With revM06, we obtain for chalcopyrite As2CdSi (space group I-42d, no. 122) (biaxially strained by -2.25% in the (100) plane) a calculated band gap of 2.86 eV. Experiment gives unstrained As2CdSi (I-42d) a band gap of 1.6 eV.